{"formula": "Co2Si4Y", "sg": "Pnma", "xc": "DFT (r2SCAN)", "imaginary part of the interband dielectric function at 3 eV": 17, "imaginary part of the interband dielectric function at 5 eV": 13}
{"formula": "Y3Zn", "sg": "Cmcm", "xc": "DFT (r2SCAN)", "dNN(Y–Zn) [Å]": 3.01}
{"formula": "Br2Cl2Ga2I4Pd", "sg": "C2/m", "xc": "r2SCAN+rVV10", "dNN(Ga–Cl) [Å]": 2.15, "dNN(Ga–Br) [Å]": 2.31, "dNN(Ga–I) [Å]": 2.61, "dNN(Pd–I) [Å]": 2.63}
{"formula": "Al9Ba2Sr3", "sg": "R-3m", "xc": "DFT (r2SCAN)", "average interband ε₂ between 800 and 2500 nm": 32}